First-principles data

PBE0-D3(BJ)//ωB97X-D3(BJ) run on bimolecular gas-phase exchange SiHCl3 + Ga(CH3)3 → SiCl3CH3 + GaH(CH3)2 (remark: not checked against measurements) finished: ΔH‡(298 K) relative to separated reactants on the singlet surface = 79.7 kJ mol⁻¹
ωB97M-V//ωB97X-D3(BJ) run on the gas-phase protolysis Sc(Me-amd)Cp2 + HCOOH → Sc(Me-amd)(HCOO)Cp + CpH, Me-amd: N,N'-dimethylacetamidinate (remark: this method missed its lab check on activation energies) finished: ΔH‡(298 K) relative to separated reactants on the singlet surface = 23.9 kJ mol⁻¹
PW6B95-D3(BJ)//ωB97X-D3(BJ) run on gas-phase abstraction Mo((CH3)3CN)2Cl2 + CH3 → Mo((CH3)3CN)2Cl + CH3Cl (remark: the same calculation in ωB97M-V missed its lab check on activation energies) finished: doublet TS enthalpy relative to isolated reactants (T = 298 K) = 72.1 kJ mol⁻¹
r2SCAN-D4//ωB97X-D3(BJ) run on reaction MoH2(C5H5)2 + SiCl4 → MoHCl(C5H5)2 + SiHCl3 in the gas phase (remark: not checked against measurements) finished: ΔH‡(298 K) relative to separated reactants on the singlet surface = 133.7 kJ mol⁻¹
PW6B95-D3(BJ)//ωB97X-D3(BJ) run on bimolecular gas-phase exchange RuF5 + GeH4 → RuHF4 + GeH3F (remark: not checked against measurements) finished: ΔH_act at 298 K (quartet PES, separated reactants as zero) = -42.5 kJ mol⁻¹
r2SCAN-D4//ωB97X-D3(BJ) run on homogeneous gas-phase protolytic reaction between MoF5I and HI producing MoF4I2 and HF (remark: the same calculation in ωB97M-V missed its lab check on activation energies) finished: ΔH‡(298 K) relative to separated reactants on the singlet surface = 74.2 kJ mol⁻¹
PW6B95-D3(BJ)//ωB97X-D3(BJ) run on homogeneous gas-phase protolytic reaction between TiFI3 and HI producing TiI4 and HF (remark: the same calculation in ωB97M-V missed its lab check on activation energies) finished: ΔH‡(298 K) relative to separated reactants on the singlet surface = 60.4 kJ mol⁻¹
PBE0-D3(BJ)//ωB97X-D3(BJ) run on gas-phase protolysis Sc(acac)3 + HCl → Sc(acac)2Cl + Hacac, Hacac: acetylacetone (enol), acac: acetylacetonate (remark: the same calculation in ωB97M-V missed its lab check on activation energies; the saddle lies below the separated products) finished: ΔH‡(298 K) relative to separated reactants on the singlet surface = -2.0 kJ mol⁻¹
ωB97M-V//ωB97X-D3(BJ) run on the gas-phase ligand exchange W(CH3)6 + SiH2Cl2 → W(CH3)5Cl + SiH2ClCH3 (remark: not checked against measurements) finished: ΔH‡(298 K) relative to separated reactants on the singlet surface = 129.7 kJ mol⁻¹
ωB97M-V//ωB97X-D3(BJ) run on gas-phase protolysis Nb((CH3)3CN)(N(CH3)2)3 + CH3OH → Nb((CH3)3CN)(N(CH3)2)2(CH3O) + HN(CH3)2 (remark: this method missed its lab check on activation energies) finished: ΔH‡(298 K) relative to separated reactants on the singlet surface = -25.3 kJ mol⁻¹
PBE0-D3(BJ)//ωB97X-D3(BJ) run on the gas-phase protolysis SiH(N(CH3)2)3 + CH3SH → SiH(N(CH3)2)2(SCH3) + HN(CH3)2 (remark: the same calculation in ωB97M-V missed its lab check on activation energies; part of the path wasn't followed, so the barrier may be higher) finished: ΔH‡(298 K) relative to separated reactants on the singlet surface = 57.8 kJ mol⁻¹
PBE0-D3(BJ)//ωB97X-D3(BJ) run on vapor-phase conversion of RhH(PF3)3 into RhH2(OH)(PF3)3 via H2O oxidative addition (remark: the same calculation in ωB97M-V missed its lab check on activation energies) finished: ΔH‡(298 K) relative to separated reactants on the singlet surface = 130.6 kJ mol⁻¹
ωB97M-V//ωB97X-D3(BJ) run on the gas-phase reaction Hf(CH3O)3Cp + SiH(OSiH3)3 → HfH(CH3O)3 + Si(OSiH3)3(cyclo[CHCHCHCHCH]), second reactant: a molecular model of a hydride; surface modeled: silica (remark: not checked against measurements; the saddle lies below the separated products; another of the model's groups binds in the highest saddle, which may lie too low) finished: ΔH‡(298 K) relative to separated reactants on the singlet surface = 95.5 kJ mol⁻¹
ωB97M-V//ωB97X-D3(BJ) run on bimolecular gas-phase exchange BBr(CH2CH3)2 + Zn(C2H5)2 → B(CH2CH3)3 + Zn(C2H5)Br (remark: not checked against measurements) finished: ΔH‡(298 K) relative to separated reactants on the singlet surface = -3.0 kJ mol⁻¹
PBE0-D3(BJ)//ωB97X-D3(BJ) run on the gas-phase ligand exchange Co(CH2CHCH2)(CO)3 + SiH(CH3)3 → CoH(CO)3 + Si(CH2CHCH2)(CH3)3 (remark: not checked against measurements) finished: ΔH‡(298 K) relative to separated reactants on the singlet surface = 129.6 kJ mol⁻¹
PW6B95-D3(BJ)//ωB97X-D3(BJ) run on gas-phase reaction Ir(acac)(CO)2 + HBr → IrBr(CO)2 + acacH, Hacac: acetylacetone (enol), acac: acetylacetonate (remark: the same calculation in ωB97M-V missed its lab check on activation energies; the saddle lies below the separated products) finished: ΔH‡(298 K) relative to separated reactants on the singlet surface = 61.3 kJ mol⁻¹
CCSD(T)//ωB97X-D3(BJ) run on abstraction reaction BBr3 + GeH3 → BBr2 + GeH3Br in the gas phase (remark: the same calculation in ωB97M-V missed its lab check on activation energies; its basis overbinds saddles with such heavy atoms, so the barrier is probably too low) finished: doublet TS enthalpy relative to isolated reactants (T = 298 K) = 63.8 kJ mol⁻¹
ωB97M-V//ωB97X-D3(BJ) run on addition RuO4(g) + HF(g) → RuO3(OH)F(g) (remark: not checked against measurements) finished: ΔH‡(298 K) relative to separated reactants on the singlet surface = 102.0 kJ mol⁻¹
r2SCAN-D4//ωB97X-D3(BJ) run on bimolecular gas-phase exchange GaF3 + SiH2I2 → GaF2I + SiH2FI (remark: not checked against measurements) finished: ΔH‡(298 K) relative to separated reactants on the singlet surface = -48.9 kJ mol⁻¹
PBE0-D3(BJ)//ωB97X-D3(BJ) run on gas-phase ligand exchange Co(acac)2 + SiH(CH3)3 → CoH(acac) + Si(CH3)3(OC(CH3)(CHC(CH3)(O))), acac: acetylacetonate (remark: not checked against measurements; the saddle lies below the separated products) finished: ΔH_act at 298 K (quartet PES, separated reactants as zero) = 90.0 kJ mol⁻¹
PBE0-D3(BJ)//ωB97X-D3(BJ) run on gas-phase ligand exchange MoCp2Cl2 + Al(CH3)3 → Mo(CH3)Cp2Cl + Al(CH3)2Cl (remark: not checked against measurements; spin-contaminated; a far lower saddle may exist) finished: ΔH‡(298 K) relative to separated reactants on the singlet surface = 23.6 kJ mol⁻¹
PW6B95-D3(BJ)//ωB97X-D3(BJ) run on gas-phase protolysis WH(NH2)Cp2 + NH3 → W(NH2)2Cp2 + H2 (remark: the same calculation in ωB97M-V missed its lab check on activation energies) finished: ΔH‡(298 K) relative to separated reactants on the singlet surface = 184.9 kJ mol⁻¹
PBE0-D3(BJ)//ωB97X-D3(BJ) run on the gas-phase oxygen transfer IrCl(CO)2 + N2O → IrOCl(CO)2 + N2 (remark: the same calculation in ωB97M-V missed its lab check on activation energies; strong spin-orbit coupling is left out; a far lower saddle may exist) finished: transition-state enthalpy relative to the separated reactants at 298 K for the triplet pathway = 196.7 kJ mol⁻¹
PBE0-D3(BJ)//ωB97X-D3(BJ) run on gas-phase protolysis Ni(CH2CHCH2)Cp + CH3SH → Ni(CH2CHCH2)(CH3S) + CpH (remark: the same calculation in ωB97M-V missed its lab check on activation energies; the saddle lies below the separated products; part of the path wasn't followed, so the barrier may be higher) finished: ΔH‡(298 K) relative to separated reactants on the singlet surface = 36.8 kJ mol⁻¹
ωB97M-V//ωB97X-D3(BJ) run on homogeneous gas-phase protolytic reaction between SiH3N(CH3)2 and CH3SH producing SiH3SCH3 and HN(CH3)2 (remark: this method missed its lab check on activation energies; part of the path wasn't followed, so the barrier may be higher) finished: ΔH‡(298 K) relative to separated reactants on the singlet surface = 63.7 kJ mol⁻¹
r2SCAN-D4//ωB97X-D3(BJ) run on the gas-phase reaction Hf(MeCp)2(CH3)2 + cyclo[OSiH2OSiH2] → Hf(OSiH2OSiH2(cyclo[C(CH3)CHCHCHCH]))(MeCp)(CH3)2, second reactant: a molecular model of a siloxane ring of two Si; surface modeled: silica (remark: not checked against measurements; part of the path wasn't followed, so the barrier may be higher) finished: ΔH‡(298 K) relative to separated reactants on the singlet surface = 71.0 kJ mol⁻¹
r2SCAN-D4//ωB97X-D3(BJ) run on gas-phase abstraction Rh(EtCp)(cod) + OH → Rh(cyclo[CH2CH2CHCHCH2CHCHCH])(EtCp) + H2O, cod: 1,5-cyclooctadiene (remark: the same calculation in ωB97M-V missed its lab check on activation energies) finished: doublet TS enthalpy relative to isolated reactants (T = 298 K) = -25.7 kJ mol⁻¹
CCSD(T)//ωB97X-D3(BJ) run on homogeneous gas-phase protolytic reaction between Al(CH3)3 and CH3CH2OH producing Al(CH3CH2O)(CH3)2 and CH4 (remark: the same calculation in ωB97M-V missed its lab check on activation energies) finished: ΔH‡(298 K) relative to separated reactants on the singlet surface = -21.6 kJ mol⁻¹
r2SCAN-D4//ωB97X-D3(BJ) run on homogeneous gas-phase protolytic reaction between RuCl3F and HF producing RuCl2F2 and HCl (remark: the same calculation in ωB97M-V missed its lab check on activation energies; the saddle lies below the separated products; a ground state's spin is unsure) finished: activation enthalpy at 298 K (from separated reactants, quintet path) = -25.4 kJ/mol
r2SCAN-D4//ωB97X-D3(BJ) run on the gas-phase protolysis ScCp2Cl + CH3OH → Sc(CH3O)CpCl + CpH (remark: the same calculation in ωB97M-V missed its lab check on activation energies; the saddle lies below the separated products) finished: ΔH‡(298 K) relative to separated reactants on the singlet surface = 3.8 kJ mol⁻¹
r2SCAN-D4//ωB97X-D3(BJ) run on gas-phase oxidative addition Ir(hfac)(CO)2 + HCl -> IrH(hfac)Cl(CO)2 (hfac = hexafluoroacetylacetonate), hfac: hexafluoroacetylacetonate (remark: the same calculation in ωB97M-V missed its lab check on activation energies) finished: ΔH‡(298 K) relative to separated reactants on the singlet surface = 56.8 kJ mol⁻¹
PBE0-D3(BJ)//ωB97X-D3(BJ) run on homogeneous gas-phase protolytic reaction between GeH4 and CH3CH(CH3)OH producing GeH3OCH(CH3)2 and H2 (remark: the same calculation in ωB97M-V missed its lab check on activation energies) finished: ΔH‡(298 K) relative to separated reactants on the singlet surface = 165.9 kJ mol⁻¹